In4AsP3 (0.8 µm, 1e15 cm⁻³ doping) / golden-rule ionisation rates on PBE orbitals with energies matched to HSE06 / ionization threshold energy for electrons: 3.53 eV
1.5 µm of Ga4AsP3, doped to 1e15 cm⁻³ / golden-rule ionisation rates on PBE orbitals with energies matched to HSE06 / ionization threshold energy for electrons: 3.64 eV
0.9 µm thick Ga2AsP layer with a doping concentration of 1.5 × 10¹⁶ cm⁻³ / golden-rule ionisation rates on PBE orbitals with energies matched to HSE06 / ionization threshold energy for electrons: 3.38 eV
In2AsP (0.85 µm, 1e15 cm⁻³ doping) / golden-rule ionisation rates on PBE orbitals with energies matched to HSE06 / ionization threshold energy for electrons: 3.47 eV
1.4 µm thick InP layer with a doping concentration of 1.5 × 10¹⁶ cm⁻³ / golden-rule ionisation rates on PBE orbitals with energies matched to HSE06 / ionization threshold energy for electrons: 3.56 eV